DFT results

With r2SCAN+rVV10//PBE0-D3(BJ), we obtain for the gas-phase reaction Al(N(CH3)2)2(MeCp) → AlH(N(CH3)2)(MeCp) + CH3NCH2 (remark: not checked against measurements) a reaction enthalpy at 298 K of 151.1 kJ/mol.